Computed values

[PBEsol] Si: the Si(001) surface with 1 Cl and 2 Ge added, structure c32b8b: E − E_initial = -1.27 eV